DFT results

Al2O3 in R-3c (corundum-type structure, in tension along [10-11], other stresses relaxed) was studied in r²SCAN, where its min. Al-O distance at max. stress (neighbors defined at zero strain) equals 1.82 Å and its longest Al-O distance at maximum stress among pairs that are neighbours in the undeformed lattice equals 2.39 Å.